Q: What does GGA-PBEsol give for a single Rh adatom on Rh(111) with Cr in a quarter of its top layer (remark: the added element's arrangement is assumed)?
A: The shortest adatom–Cr bond length at the global-minimum site is 2.11 angstrom, the height above the topmost atom of the clean surface at the most stable adsorption site is 1.61 angstrom, the Bader charge q in the most favorable site is -0.17 e and the adatom spin moment magnitude (Hirshfeld) at the preferred adsorption site is 0.08 μ_B.

Task: estimate the GGA-PBEsol result for a single copper adatom on Ru(0001) whose surface layer is a quarter Cr (remark: the added element's arrangement is assumed).
Answer: shortest adatom–Cr bond length at the global-minimum site 2.42 angstrom, height above the topmost atom of the clean surface at the most stable adsorption site 1.83 angstrom, Bader charge q in the most favorable site -0.04 e and adatom spin moment magnitude (Hirshfeld) at the preferred adsorption site 0.00 μ_B